| formula | space group | method | remark | energy of mixing ΔE_mix (reference states: Ti2MnSe6 and Ti2MnS6, both in space group C2/m) [meV atom⁻¹] |
|---|---|---|---|---|
| Ti2MnSeS5 | Cm | r²SCAN | doubtful: it includes the strain energy of another functional's geometry | -7.449 |